We ran HSE06 on the point defect Ir_i in beta-trisilicon tetranitride (space group P63/m) (charge -2, spin 1/2, about C3h symmetry, nucleus: N with 3 Si at 1.71 to 1.78 Å, 2.98 Å from the atom with the most spin, mean of 6 alike) (remark: this charge is never the stable one) and found that its N_p↑ − N_p↓ in the atom's PAW sphere is 0.020 electrons.
When Ru thermal ALD on the Ru(10-11) surface with Ru(acac)3 as the precursor and N2H4 as the co-reactant (doses: 10 Pa for 2 s then 100 Pa for 10 s, with 5 s purges, acac: acetylacetonate) is calculated with a mean-field microkinetic model on rev-vdW-DF2 (worse than guessing on published processes) (remark: this model missed its lab check; the precursor already loosens a ligand as it lands; the model has no sink for the precursor's carbon, so any that stays limits growth; no growth of Ru, with solid C favoured; that may be false, as this functional puts deposition too far uphill), the net GPC (Ru, 100 °C) is 0.00 atoms/nm² and the net GPC (Ru, 200 °C) is 0.00 atoms/nm².
We ran rev-vdW-DF2 on SiH3Cl on NiSi(111) with mixed Ni/Si termination and an iPr-dad precoverage of 0.6 per nm² (1.54 nm² cell, iPr-dad: 1,4-diisopropyl-1,4-diazabutadiene) (remark: an adsorbed state may be short-lived) and found that its intra-adsorbate Si–H bond length is 1.49 Å and its intra-adsorbate Si–Cl bond length is 2.09 Å.
When an O atom (bonded to 3 In, 1 Ga and 1 Zn; to 1 In, 1 Ga and 1 Zn without the defect; 3.82 Å from the defect) at an O vacancy (charge +2; the missing O was bonded to 1 In, 1 Ga and 1 Zn; nearest metals In at 2.1 Å, Ga at 2.1 Å, Zn at 2.4 Å, In at 3.2 Å and Ga at 3.3 Å) in amorphous In-Ga-Zn oxide (In:Ga:Zn = 3:1:1) is calculated with HSE06 on r2SCAN geometries (remark: such values missed their lab check; a learned potential made the glass; the sign means little, as η is near 1), the NQCC C_Q for ¹⁷O is -2.73 MHz.